Simulation summary

When one CO molecule in non-crystalline GeS2 (at one cell's bottleneck, centred 2.21 Å from the nearest atom of the undisturbed glass, closest contact C to S 2.79 Å, at the transition state) is calculated with r2SCAN+rVV10 (remark: a learned potential made the glass), the atoms-in-molecules (AIM) net molecular charge is -0.06 e, the bond distance within the molecule is 1.140 Å, the maximum atomic displacement of the glass is 1.08 Å and the energy cost of deforming the glass is 0.42 eV.
We ran r2SCAN+rVV10 on one H2 molecule in amorphous ZrSiO4 (at one cell's bottleneck, in a ring of 2 Zr, 3 Si and 5 O atoms, centred 1.96 Å from the nearest atom of the undisturbed glass, closest contact H to O 2.12 Å, at the transition state) (remark: a learned potential made the glass) and found that its atoms-in-molecules (AIM) net molecular charge is 0.01 e, its bond distance within the molecule is 0.746 Å, its maximum atomic displacement of the glass is 0.31 Å and its energy cost of deforming the glass is 0.34 eV.